| compound | space group | system | theory | remark | result |
|---|---|---|---|---|---|
| bare β-Si3N4(0001) | - | reaction Si2Cl6 → SiCl3* + SiCl3* (dissociative adsorption; SiCl3 = trichlorosilyl), 1.50 nm² supercell | rev-vdW-DF2//r2SCAN+rVV10 | r2SCAN+rVV10 missed its lab check on barriers; other bonds change too | reverse activation barrier Ea,r 3.16 eV |
| gaseous RuMe(CO) | - | name: carbonyl(methyl)ruthenium | ωB97M-V//ωB97X-D3(BJ) | not checked against measurements; unsure, as CCSD(T) disagrees | vertical electron affinity EA_v 0.74 eV |
| the gas-phase protolysis Zn(CH3)2 + CH3OH → Zn(CH3O)(CH3) + CH4 | - | - | r2SCAN-D4//ωB97X-D3(BJ) | the same calculation in ωB97M-V missed its lab check on activation energies | ΔH‡ (298 K, singlet path, vs. separated reactants) 49.0 kJ mol⁻¹ |
| V_O with added N near the a-Al₂O₃/a-InGaZnO₄ interface | - | d_int = 1.4 Å (in a-Al₂O₃, from interface #2) | HSE06 hybrid DFT | one site in one model; shallow levels aren't counted; includes a wider rearrangement of the stack; a charge that is stable in HSE06 wasn't tried in r2SCAN | equilibrium trap charge state with EF at Ev of a-InGaZnO₄ 3 e; equilibrium defect charge in the n-type limit, EF = EC of amorphous InGaZnO₄ -1 e |
| W(NtBu)2(NMe2)2 adsorbed on fluorinated α-Al2O3(0001), with 15.3 bridging F per nm² | - | coverage 0.73 per nm², intact | r2SCAN+rVV10 | - | substrate deformation energy E_def,sub 0.00 eV; E_def(adsorbate) 0.01 eV; interaction energy (E_int) of the distorted fragments, adsorbate and surface -0.69 eV; nonlocal vdW term of the adsorption energy -0.61 eV |
| the gas-phase ligand exchange GeCl4 + AlI3 → GeCl3I + AlClI2 | - | - | r2SCAN-D4//ωB97X-D3(BJ) | not checked against measurements | heat of reaction ΔH at 298 K -18.8 kJ mol⁻¹ |
| amorphous GaF₃ | - | reaction Ga* + 3 F* + Sn(acac)2(g) → Ga vacancy + GaF2(acac)(g) + SnF(acac)(g) at a top Ga atom (originally bonded to 5 F), 1.39 nm² surface cell | RPBE//r2SCAN+rVV10 | r2SCAN+rVV10 missed its lab check on which materials etch; one site of one small amorphous model | overall energy of reaction per atom etched 0.39 eV |
| ion-pair production in the gas phase (e + RuI(CO)₃ → CO⁺ + RuI(CO)₂⁻ + e) | - | - | CCSD(T)//ωB97X-D3(BJ) | not checked against measurements | thermochemical threshold at 0 K 12.30 eV |
| product complex of the gas-phase reaction Hf(MeCp)2(CH3)2 + Si(OH)2(OSiH3)2 → Hf(OSi(OH)(OSiH3)2)(MeCp)(CH3)2 + MeCpH | - | singlet; second reactant: a molecular model of a geminal silanol; surface modeled: silica; MeCpH: 1-methylcyclopentadiene | PW6B95-D3(BJ)//ωB97X-D3(BJ) | not checked against measurements | ΔH_298 with respect to the isolated reactants -51.0 kJ mol⁻¹ |
| amorphous InGaZnO4 of low density (4.75 g/cm³) | - | O atom (bonded to 2 In, 1 Ga and 1 Zn; 2.95 Å from the defect) at an O vacancy holding one H (charge +1; as H on metal; the missing O was bonded to 2 In and 1 Ga; nearest metals Ga at 1.9 Å, In at 2.1 Å, In at 2.5 Å, Ga at 3.3 Å and In at 3.7 Å) | HSE06 on r2SCAN geometries | such values missed their lab check; a learned potential made the glass | C_Q (e²qQ/h) of ¹⁷O 2.29 MHz |
| reaction TiF4* + Si* → TiF3* + SiF* on Si-terminated C49-TiSi2(021) (axes a < c < b) | - | - | harmonic transition-state theory on r2SCAN+rVV10//rev-vdW-DF2 | the same calculation in rev-vdW-DF2 missed its lab check on barriers; the surface itself rearranges; DFT didn't follow the whole path | log10 kb (s⁻¹ per site, unit coverages) at 300 °C 0.1 |
| fourth transition state in the aqueous cleavage of the Si-N bond of Si(NHSiH3)2F-NHSiH3 (a cluster model of silicon nitride) by water (helped by H2PO4⁻) | - | 3 further explicit waters, etchant at 1 mol/L, associative path; at this point: Si-N breaks | B3LYP-D4/C-PCM | - | Si–N(leaving group) distance 2.646 Å; magnitude of the imaginary wavenumber 80 1/cm |
| gas-phase reaction GaH2(OEt) → GaH + EtOH | - | - | r2SCAN-D4//PBE0-D3(BJ) | not checked against measurements | heat of reaction at 298 K (ΔH, negative if exothermic) 147.7 kJ mol⁻¹ |
| bare Mo(110) | - | reaction Mo(NtBu)2(NMe2)2 → Mo(NtBu)2(NMe2)* + NMe2* (Mo(NtBu)2(NMe2)2 = bis(tert-butylimido)bis(dimethylamido)molybdenum) at a full inhibitor layer of (dimethylamino)trimethylsilane (bound by SiMe3(NMe2) → SiC5H14N* + ½ H2; 2.0 per nm²), 1.54 nm² cell, gas at 10 Pa | transition-state theory on optB88-vdW//r2SCAN+rVV10 | not checked against measurements; the inhibitors move aside, over an unknown barrier; with estimated vibrations | log10 of the rate constant from the adsorbed state in s⁻¹ at 250 °C -10.1 |
| elementary step SiHI* + * → SiH* + I* on Cu(111) | - | - | RPBE//rev-vdW-DF2 | not checked against measurements | reaction energy E_rxn, non-interacting separate adsorbates -0.33 eV |
| amorphous In-Ga-Zn-O (In:Ga:Zn = 1:3:6) | - | O atom (neighbours Ga at 1.90 Å (which has 4 O), Zn at 1.96 Å (3 O), Zn at 2.03 Å (5 O), Zn at 2.07 Å (3 O); 2.93 Å from the defect) at an O vacancy (charge 0; the missing O was bonded to 1 Ga and 3 Zn; nearest metals Ga at 1.6 Å, Zn at 1.6 Å, Zn at 1.9 Å, Zn at 2.5 Å and Zn at 3.3 Å) | r2SCAN with half a core hole | such values missed their lab check; a learned potential made the glass | chemical shift of the O K absorption edge onset vs. the same atom with the defect absent -0.44 eV; O K-edge absorption centroid shift relative to the same atom without the defect -0.04 eV |
| isolated Mo atom on free-standing monolayer h-BN with a tetravacancy (one N and its 3 neighbours removed) whose 6 rim sites are occupied by O | - | - | rev-vdW-DF2 on r2SCAN+rVV10 geometries | the same calculation in r2SCAN+rVV10 missed its lab check | binding energy at the most stable site, relative to the free atom (positive = bound) 0.35 eV; energy of the most strongly bound site measured from the adatom state on the pristine sheet -0.10 eV |
| Mo(110) (clean) vs. a-SiO₂ (4.1 OH nm⁻²) | - | initial uptake of MoCl5 after the inhibitor 1-octanethiol (100 Pa; a layer with a one-molecule gap in each cell wherever it stays), 10 Pa precursor partial pressure | transition-state theory on rev-vdW-DF2//r2SCAN+rVV10 (no better than guessing on published processes) | this method missed its lab check on sticking probabilities; first steps on ideal surfaces, not a film's selectivity; one patch of a glass that a learned potential made; the slab has a lower form; this approach missed its lab check on selectivity; uptake on Mo(110) is rough; uptake on SiO2 may be too low | log10 of the Mo(110)/SiO₂ uptake rate ratio at 250 °C -3.2; log10 of the Mo(110)/SiO₂ uptake rate ratio at 400 °C -2.6; log10 of the Mo(110)/SiO₂ uptake rate ratio at 550 °C -2.2 |
| silicon-rich hydrogenated amorphous silicon nitride (SiN:H) with 13% H (modelled as Si52N56H16) | - | reaction Si-Si + HF → Si-F + H-Si of one molecule with one Si-Si bond, at the bond with the lowest transition state found | r2SCAN+rVV10 | barely checked against measurements; the glass is a bond-switching model; probably about 0.2 eV too low, to judge by coupled cluster on molecules | ΔE‡ relative to the molecule's lowest minimum beside the bond 0.95 eV |
| an isolated pair of neutral Ba and Bi atoms | - | lowest electronic state found, relative to the separate atoms | scalar-relativistic LDA | not checked against measurements | interaction energy at a separation of 0.4 Å 9610.3 eV; interaction energy at a separation of 0.45 Å 6776.2 eV; interaction energy at a separation of 0.5 Å 4931.5 eV; interaction energy at a separation of 0.6 Å 2727.3 eV; interaction energy at a separation of 0.7 Å 1588.4 eV; interaction energy at a separation of 0.8 Å 977.5 eV |
| gaseous Ta(O)H2⁺ | - | singlet, cation of: dihydridooxotantalum | B2GP-PLYP-D3(BJ)//ωB97X-D3(BJ) | - | triplet energy relative to the singlet (without ZPE) 0.56 eV |
| the gas-phase dissociative ionization e⁻ + CoCl2(NCMe) → CoCl(NCMe) + Cl⁺ + 2 e⁻ | - | NCMe: acetonitrile | ωB97M-V//ωB97X-D3(BJ) | not checked against measurements | thermochemical threshold at 0 K 16.46 eV |
| B2 ruthenium monoaluminide | Pm3̄m, No. 221 | Re_Ru center | r2SCAN meta-GGA | not checked against measurements | relaxation volume 2.1 Å³; dE_f/dε for biaxial strain in the (001) plane, tension positive -32 meV/%; strain coefficient of the formation energy for uniaxial stress along [100], tension positive -11 meV/% |
| gaseous IrO(acac) | - | acac: acetylacetonate | PW6B95-D3(BJ)//ωB97X-D3(BJ) | the singlet is spin-contaminated, so the true gap may be twice this; strong spin-orbit coupling is left out | ΔE(triplet → singlet) 3.5 kJ mol⁻¹ |